{"compound": "rhombohedral Zn5SSe2Te2", "space_group": "#160", "method": "DFT (PBEsol)", "remark": "without LO-TO splitting", "top zone-centre optical mode [cm-1]": 312}
{"compound": "Mg4ZnO5", "space_group": "I4/mmm", "method": "PET-OMat-S+D3(BJ) (machine-learned potential)", "remark": "without LO-TO splitting", "top zone-centre optical mode [cm-1]": 635}
{"compound": "rhombohedral La2Ge2Se", "space_group": "#166", "system": "at 4 GPa", "method": "DFT (PBEsol)", "remark": "without LO-TO splitting", "top zone-centre optical mode [cm-1]": 223}
{"compound": "tetragonal SnAgY2", "space_group": "#123", "method": "DFT (PBEsol)", "remark": "without LO-TO splitting", "top zone-centre optical mode [cm-1]": 186}
{"compound": "monoclinic Au4ScY", "space_group": "#12", "method": "DFT (PBEsol)", "remark": "without LO-TO splitting", "top zone-centre optical mode [cm-1]": 237}
{"compound": "CuHg2AlS4", "space_group": "I-42m", "system": "on the lattice of CuHg2AlSe4", "method": "DFT (r2SCAN)", "remark": "without LO-TO splitting", "top zone-centre optical mode [cm-1]": 333}
{"compound": "cubic BiSnPd4", "space_group": "#216", "method": "DFT (PBEsol)", "remark": "without LO-TO splitting", "top zone-centre optical mode [cm-1]": 283}
{"compound": "orthorhombic Al5Ir", "space_group": "#47", "system": "biaxially strained by +2.4% in the (010) plane", "method": "DFT (r2SCAN)", "remark": "without LO-TO splitting", "top zone-centre optical mode [cm-1]": 394}
{"compound": "Ga4AlN5", "space_group": "I-4m2", "system": "on the lattice of In4AlN5", "method": "DFT (PBEsol)", "remark": "without LO-TO splitting", "top zone-centre optical mode [cm-1]": 564}
{"compound": "rhombohedral ZnCuAuBa", "space_group": "#160", "method": "DFT (PBEsol)", "remark": "without LO-TO splitting", "top zone-centre optical mode [cm-1]": 190}
{"compound": "orthorhombic AlBAsSb", "space_group": "#25", "method": "DFT (PBEsol)", "remark": "without LO-TO splitting", "top zone-centre optical mode [cm-1]": 557}
{"compound": "rhombohedral CdMgO2", "space_group": "#166", "system": "biaxially strained by +0.8% in the (0001) plane", "method": "DFT (r2SCAN)", "remark": "without LO-TO splitting", "top zone-centre optical mode [cm-1]": 511}
{"compound": "rhombohedral AlMg3Ca2", "space_group": "#166", "method": "PET-OMAD-S (machine-learned potential)", "remark": "without LO-TO splitting", "top zone-centre optical mode [cm-1]": 302}
{"compound": "hcp Ag", "system": "+6.75% [0001]/[11-20] shear strain", "method": "DFT (r2SCAN)", "remark": "without LO-TO splitting", "top zone-centre optical mode [cm-1]": 166}
{"compound": "tetragonal AgCuAu2Sc2", "space_group": "#139", "method": "hybrid DFT (HSE06)", "remark": "without LO-TO splitting", "top zone-centre optical mode [cm-1]": 246}
{"compound": "rhombohedral GaIn4PSb4", "space_group": "#160", "method": "DFT (PBEsol)", "remark": "without LO-TO splitting", "top zone-centre optical mode [cm-1]": 295}
{"compound": "Cd6TiO8", "space_group": "Fm-3m", "method": "LDA+U", "remark": "without LO-TO splitting", "top zone-centre optical mode [cm-1]": 582}
{"compound": "monoclinic Te2SeSO8", "space_group": "#8", "system": "biaxially strained by +2% in the (010) plane", "method": "DFT (r2SCAN)", "remark": "without LO-TO splitting", "top zone-centre optical mode [cm-1]": 967}
{"compound": "tetragonal Pd2YMg2", "space_group": "#139", "method": "HISS", "remark": "without LO-TO splitting", "top zone-centre optical mode [cm-1]": 336}
{"compound": "hexagonal ScTe", "space_group": "#194", "system": "at 4.5 GPa", "method": "PET-OMat-S (machine-learned potential)", "remark": "without LO-TO splitting", "top zone-centre optical mode [cm-1]": 239}
{"compound": "MgHg2ZnSe4", "space_group": "R3m", "system": "+2.4% uniaxial strain along [0001], other dimensions held", "method": "DFT (r2SCAN)", "remark": "without LO-TO splitting", "top zone-centre optical mode [cm-1]": 286}
{"compound": "orthorhombic AlCo3Hf2", "space_group": "#65", "method": "PET-OMat-S (machine-learned potential)", "remark": "without LO-TO splitting", "top zone-centre optical mode [cm-1]": 296}
{"compound": "InGa2P3", "space_group": "I-4m2", "system": "+1.2% biaxial strain in the (001) plane", "method": "DFT (r2SCAN)", "remark": "without LO-TO splitting", "top zone-centre optical mode [cm-1]": 358}
{"compound": "rhombohedral Ga4CdP4Se", "space_group": "#160", "system": "+0.5% uniaxial strain parallel to [0001]", "method": "DFT (r2SCAN)", "remark": "without LO-TO splitting", "top zone-centre optical mode [cm-1]": 373}